First-principles data

Formula, Space group, Case, Method, Remark, Result
Ge7Si, Amm2, "neutral Si vacancy, 32-atom cell", DFT (PBE), -, mean outward shift of the defect site's first shell of neighbours -0.241 Å; largest shift of a host atom 0.310 Å
TaNbO5, P2/m, -, DFT (PBE), -, energy of formation -2.7 eV per atom
TaMo3S8, Imm2, "antimony-on-sulfur substitution (SbS) (site 1 of 4), 12.5% Sb doping", vdW-DF2, -, density of states within about 0.4 eV of the Fermi level 0.502 states/eV per atom
(100) LaIrGe3 surface, I4mm, 6.6 Å thick film, DFT (PBEsol), -, work function 4.1 eV
(11-20) NaYS2 surface, R-3m, 4.0 Å thick film, r2SCAN meta-GGA, -, electron affinity 2.2 eV
(010) VCrAs2 surface, Pmc21, 18.5 Å thick film, DFT (PBEsol), -, density of states within about 0.2 eV of the Fermi level 0.728 states/eV per atom
(001) Hf2ZrC3 surface, Immm, 19.6 Å thick film, DFT (PBE), doubtful: it includes the strain energy of another functional's geometry, surface energy 3.6 J/m²
SnSSe, Pm, -, PET-OMat-S+D3(BJ) (machine-learned potential), -, volume 24 Å³ per atom
PbSe, Cmcm, "free-standing 2D crystal, number of layers: 2", rev-vdW-DF2, -, ionization potential 4.6 eV
SnGeSe2, Pmn21, "neutral tin-site vacancy (VSn), 32-atom simulation cell", DFT-LDA, -, theoretical widest gap near the Fermi level 0.273 eV; theoretical gap between filled and empty levels 0.000 eV
Sr2Ca2Sb2O, Imm2, "neutral strontium on the calcium site (SrCa) (14-fold site), 35-atom simulation cell", B3LYP+D4, -, theoretical widest gap near the Fermi level 2.043 eV; theoretical gap between filled and empty levels 2.043 eV
(010) ZrTiO4 surface, P21212, 7.7 Å thick film, r2SCAN meta-GGA, doubtful: it includes the strain energy of another functional's geometry, surface energy 1.4 J/m²